DFT results

Sr2Al2O5 (Immm, no. 71) was studied in r²SCAN, where its V/N equals 19.9 Å³/atom.

Within DFT-LDA, AgCuInTe3 (Cm, no. 8) is found to have an enthalpy of formation of 0.00 eV atom⁻¹.

ordered Zr0.5Ti0.5Co (Fm-3m, no. 225) was studied in DFT-LDA, where its DOS within ~0.2 eV of EF equals 1.343 states/eV per atom, its average Fermi velocity equals 3.157 10⁵ m/s and its largest on-site spin moment equals 0.000 Bohr magnetons.

Ti3Ag3Pd2 (R-3m, no. 166) was studied in SevenNet-l3i5 (machine-learned potential), where its enthalpy of formation equals -0.10 eV atom⁻¹.

Within GGA-PBEsol, TlSnSbBr6 (P312, no. 149) (-1.2% (0001) biaxial strain) is found to have a strain energy per atom of 0.738 meV atom⁻¹ and a mean in-plane stress (negative in compression) of -0.256 GPa.

Within GGA-PBEsol, BiSbSi2O7 (C2, no. 5) is found to have a median ħω of optical transitions of 6.984 eV.

La2Pd4Pt2Al (C2/m, no. 12) was studied in GGA-PBEsol, where its V/N equals 18.5 Å³/atom.

Within PET-MAD-S 1.6+D3(BJ) (machine-learned potential), C26H12Se8 (P-1, no. 2) is found to have a bulk modulus B0 of 10 GPa.